DFT results

rSCAN run on HfS4Sn, freestanding sheet finished: ionization potential = 7.0 eV
PBE+SOC run on moly disulfide, freestanding sheet finished: ionization potential = 5.9 eV
PW91 run on PtSSe, freestanding sheet, -1% biaxial strain in its plane (remark: doubtful) finished: ionization potential = 6.4 eV
rSCAN run on ordered Sn0.25Ge0.75Se, freestanding sheet, -0.8% biaxial strain in its plane (remark: doubtful: it relaxed to a cell whose proportions differ from the given one's by over 8%) finished: ionization potential = 4.8 eV
DFT-LDA run on MoSSe, freestanding sheet (remark: doubtful) finished: ionization potential = 5.7 eV
DFT-LDA run on BiI6Sb, freestanding sheet finished: ionization potential = 6.4 eV
DFT (PBE) run on PbSSeSn, freestanding sheet (remark: doubtful: the k-points may have missed a band edge, or a crossing of bands) finished: ionization potential = 3.9 eV
MS2 run on ZrPtSe4, sheet finished: ionization potential = 5.2 eV
r2SCAN meta-GGA run on HfSSe, sheet finished: ionization potential = 6.2 eV
DFT (PBEsol) run on Bi5SbS9, sheet, +1% biaxial strain in its plane finished: ionization potential = 6.1 eV
DFT (PBE) run on Zr2SSe3, sheet finished: ionization potential = 5.6 eV
DFT (PBE) run on ordered WSe1.5Te0.5, freestanding sheet (remark: doubtful) finished: ionization potential = 4.8 eV
DFT-LDA run on dibismuth triselenide, freestanding sheet finished: ionization potential = 6.1 eV
rev-vdW-DF2 run on ordered Sn0.5Ge0.5Se, freestanding sheet, +3.6% biaxial strain in its plane finished: ionization potential = 5.4 eV
PBE0@PBE run on ordered In0.5Ga0.5S, freestanding sheet, +0.5% uniaxial strain along a shortest lattice vector finished: ionization potential = 7.2 eV
DFT-LDA run on molybdenum(IV) telluride, freestanding sheet finished: ionization potential = 5.2 eV